First-principles data

monoclinic ZrO$_{2}$, migration of the Hf interstitial, path: the lowest for long-range travel along one line, charge +2 by DFT-PBEsol (remark: a rival form or path lies close; not checked against measurements) → migration volume (positive if pressure raises the barrier) 5.5 Å³, slope of the migration barrier with tensile biaxial strain in the (001) plane -47 meV/%, slope of the migration barrier with tensile strain under uniaxial stress along [100] 62 meV/%
theta-Al2O3 in C2/m, Hf migration by the interstitial mechanism, path: the lowest for long-range travel along one line, charge +2 by DFT-PBEsol (remark: depends on the cell's size; a rival form or path lies close; not checked against measurements) → migration volume (positive if pressure raises the barrier) -5.7 Å³, slope of the migration barrier with tensile biaxial strain in the (001) plane -58 meV/%, slope of the migration barrier with tensile strain under uniaxial stress along [100] -111 meV/%